Task: estimate the r²SCAN+rVV10 result for C14H26Cl4Hg2N2O4P2S2 in P-1.
Answer: average atomic basin volume of sulfur from Bader analysis 31.2 Å³ and average atomic basin volume of chlorine from Bader analysis 31.7 Å³